Crystal	Case	Theory	Mo···B separation in the additional bonding contact between the reactants [Å]	Mayer bond order (MBO) of the additional Mo–B bond linking the reactants	Mo···H separation in the additional bonding contact between the reactants [Å]	Mayer bond order (MBO) of the additional Mo–H bond linking the reactants	Total Hirshfeld charge of the reactant 1 fragment [e]	net spin population on the first reactant fragment
an intermediate of the gas-phase ligand exchange MoI4 + BH3 → MoHI3 + BH2I	triplet, with both the old and the new bonds	ωB97X-V	2.23	0.51	1.92	0.28	0.11	1.97